An arsenic substitutional on oxygen in monoclinic HfO<sub>2</sub> [#14] (O sublattice position coordinated by 4 Hf atoms, mean separation 2.20 Å, total spin magnetization 0 μB (charge state +5), 1 μB (charge state +4), metastable state of the +5 defect) was studied in DFT-HSE06 (remark: it has rearranged away from the named sites; one charge is never the lowest (negative U); an unsure charge correction), where its mass-weighted displacement ΔQ between charge states +5 and +4 equals 7.46 amu^½ Å and its largest atomic displacement between the +5 and +4 charge states equals 0.59 Å. A technetium substitutional on gallium in wurtzite GaN (net magnetization 1 μB (q = +1), 0 μB (q = 0)) was studied in DFT-HSE06, where its mass-weighted displacement ΔQ between charge states +1 and 0 equals 1.03 amu^½ Å and its largest atomic displacement between the +1 and 0 charge states equals 0.07 Å. Within DFT-r2SCAN, hydrogen at an interstitial site in alpha-Al<sub>2</sub>O<sub>3</sub> (net magnetization 0 μB (q = +1), 1 μB (q = 0)) (remark: one charge is never the lowest (negative U)) is found to have a mass-weighted displacement ΔQ between charge states +1 and 0 of 2.19 amu^½ Å and a largest atomic displacement between the +1 and 0 charge states of 1.00 Å. A copper substitutional on silicon in 4H-SiC (at the h site of Si, total magnetic moment 2 μ_B for q = -1 and 1 μ_B for q = -2) was studied in DFT-HSE06, where its mass-weighted displacement ΔQ between charge states -1 and -2 equals 0.76 amu^½ Å and its largest atomic displacement between the -1 and -2 charge states equals 0.06 Å. A platinum substitutional on silicon in β-Si<sub>3</sub>N<sub>4</sub> (net magnetization 1 μB (q = -1), 0 μB (q = -2)) was studied in DD-r²SCAN (remark: the spin is unsure), where its mass-weighted displacement ΔQ between charge states -1 and -2 equals 3.21 amu^½ Å and its largest atomic displacement between the -1 and -2 charge states equals 0.20 Å. Chlorine at an interstitial site complexed with substitutional sulfur in diamond cubic Si [#227] (net magnetization 0 μB (q = +1), 1 μB (q = 0)) was studied in DFT-r2SCAN (remark: it has rearranged away from the named sites), where its mass-weighted displacement ΔQ between charge states +1 and 0 equals 7.24 amu^½ Å and its largest atomic displacement between the +1 and 0 charge states equals 0.84 Å. Within DD-r²SCAN, a missing oxygen atom complexed with an arsenic substitutional on silicon in α-quartz SiO<sub>2</sub> (spin magnetic moments of 0 and 1 μB in charge states +1 and 0, respectively, metastable in charge state 0) is found to have a mass-weighted displacement ΔQ between charge states +1 and 0 of 10.16 amu^½ Å and a largest atomic displacement between the +1 and 0 charge states of 0.88 Å. a near-interface hydrogen interstitial in SiO<sub>2</sub>/Si(001) model 2 (5.3 Å from interface 1 in a-SiO<sub>2</sub>, bonded to 1 O for q = +1 and to 1 Si for q = -1) was studied in DFT-HSE06 (remark: one site in one model; its depth differs with its charge; this method missed its lab check; includes rebonding), where its mass-weighted displacement ΔQ between charge states +1 and -1 equals 9.0 amu^½ Å. near-interfacial O_i defect in an a-HfO<sub>2</sub>/a-InGaZnO<sub>4</sub> stack (1.8 Å into the amorphous HfO2 from interface 1, bonded to 3 Hf at charge +2, bonded to 1 Ga + 2 Hf + 1 In at charge -2) was studied in DFT-HSE06 (remark: one site in one model; a metastable level; the defect moves or rebonds away from this site; not converged with the cell's size; this method missed its lab check; includes rebonding), where its mass-weighted displacement ΔQ between charge states +2 and +1 equals 16.4 amu^½ Å.